First-principles data

PBEsol run on H-saturated Si(100)-2×1 (two H per dimer, one on each Si), band of the wag of CH2 bonded to C and N (mixed with the umbrella of CH3 bonded to C; 3 modes per cell) at the reacting site after the step Si-H* + Hf(NEtMe)4 → Si-Hf(NEtMe)3* + HNEtMe, supercell cross-section 1.2 nm² (remark: not checked against measurements; the product may have lower forms) finished: I_IR per cell (E ⊥ surface) = 3.7 km/mol